Simulation summary

Task: estimate the PET-OMat-S (machine-learned potential) result for Lu2Ir3Ga (R-3m) (remark: without LO-TO splitting).
Answer: maximum zone-center phonon frequency (no LO-TO splitting) 287 cm^-1

Q: What does PET-OMat-S (machine-learned potential) give for hexagonal BaPd$_3$Au$_2$ (P6/mmm)?
A: The shear modulus (VRH average) is 38.93 GPa, the aggregate Young's modulus Y (VRH) is 102.4 GPa, the elastic constant C$_{11}$ is 127.2 GPa, the elastic constant C$_{12}$ is 60.83 GPa, the elastic constant C$_{13}$ is 71.74 GPa and the elastic constant C$_{33}$ is 185.6 GPa.

Task: estimate the DFT (PBEsol) result for tetragonal BaZnSi$_2$N$_4$ (I$\bar{4}$).
Answer: computed bandgap energy 0.8 eV

Q: What does DFT (r2SCAN) give for hexagonal LaCu$_2$Ga$_3$ (P6/mmm)?
A: The a is 5.414 Å, the lattice parameter c is 4.085 Å, the calculated density is 7.611 g cm⁻³ and the average nearest-neighbor distance is 2.664 Å.

Task: estimate the HISS result for BaSrAg2Sb2 (P-3m1).
Answer: computed bandgap energy 0.7 eV

Task: estimate the DFT (PBEsol) result for Cu3Au-type VIr$_3$ (+3% uniaxial strain along [001], other dimensions held).
Answer: average DOS within approximately ±0.2 eV of the Fermi level 0.590 states/eV per atom, average electron speed at the Fermi level 4.548 10⁵ m/s, strain energy per atom 20.78 meV/atom and uniaxial normal stress (compression negative) 15.82 GPa

Q: What does DFT (r2SCAN) give for cubic HfAuZn$_2$ (F$\bar{4}$3m) (remark: without LO-TO splitting)?
A: The maximum zone-center phonon frequency (no LO-TO splitting) is 162 cm^-1.

Task: estimate the B1WC result for rhombohedral KYTe$_2$ (R3m).
Answer: computed bandgap energy 2.2 eV

Task: estimate the DFT (PBEsol) result for trigonal GaAl$_2$As$_2$Sb (P3m1).
Answer: lowest zone-center optical phonon frequency (negative if imaginary) 47.49 cm^-1, direction-averaged lattice contribution to the thermal conductivity at 300 K 22.80 W/m-K, in-plane (⊥ c) lattice thermal conductivity at 300 K 24.81 W/m-K, κ$_{ph}$ ∥ c at 300 K 18.77 W/m-K and isotropic average of the lattice thermal conductivity tensor at 300 K in the absence of isotopic disorder 23.11 W/m-K

Task: estimate the DFT (PBEsol) result for Sc6O (P-31m) (at 1 GPa).
Answer: lowest zone-center optical phonon frequency (negative if imaginary) 154.4 cm^-1

Task: estimate the r2SCANh result for rhombohedral FrOsF$_6$ (R$\bar{3}$m) (-1% biaxial strain in the (10-10) plane).
Answer: atomic volume 19 A^3/atom

Q: What does DFT (r2SCAN) give for rhombohedral NaYIn$_2$Cl$_6$ (R3)?
A: The calculated density is 3.109 g cm⁻³, the average nearest-neighbor distance is 2.756 Å, the a is 7.499 Å, the lattice parameter c is 18.23 Å and the mean distance d$_{avg}$ of the 4 nearest atoms from the Cl site is 2.971 Å.

Q: What does PET-OMat-S (machine-learned potential) give for hexagonal FeIn$_2$Si (P6$_3$/mmc) (remark: doubtful: it relaxed to a cell whose proportions differ from the given one's by over 8%)?
A: The elastic constant C$_{44}$ is 31.30 GPa, the Poisson's ratio (Hill) is 0.355, the polycrystalline longitudinal elastic wave velocity v$_l$ is 4.226 km/s, the shear sound speed (polycrystalline) is 2.004 km/s and the Θ$_D$ (elastic) is 257.8 K.

Q: What does hybrid DFT (HSE06) give for cubic TiCoCuSn (F$\bar{4}$3m)?
A: The computed minimum direct band gap is 1.323 eV.

Q: What does DFT (r2SCAN) give for Hf4WCr (P4/mmm)?
A: The atomic volume is 20 A^3/atom.

Q: What does hybrid DFT (HSE06) give for orthorhombic NaLi$_2$O$_9$ (Imm2)?
A: The atomic volume is 11 A^3/atom.